Simulation summary

- C<sub>10</sub>H<sub>8</sub>Br<sub>2</sub>Cl<sub>2</sub>N<sub>2</sub>Pd (P-1, triclinic): vdW-DF-C09 (remark: doubtful) conduction-band effective mass 7.83 m0